crystal  system  functional  result
[Cu(NH3)(H2O)4]²⁺ in aqueous solution  square pyramidal, doublet  ωB97M-V/SMD//B3LYP-D4 with no outer waters  HOMO energy -11.360 eV; LUMO energy (may be a diffuse state) -1.139 eV; continuum solvation energy -935.1 kJ/mol; dipole moment (about the center of mass) 4.75 D
[Hf(C5H7O2)(OH)3(H2O)] species in an aqueous medium  distorted octahedral, singlet, ligand bound by 2 carbonyl O; ligand, in any protonation state: acetylacetonate  ωB97M-V/SMD//B3LYP-D4 with no outer waters  HOMO energy -9.082 eV; LUMO energy (may be a diffuse state) 0.429 eV; continuum solvation energy -139.5 kJ/mol; dipole moment 12.83 D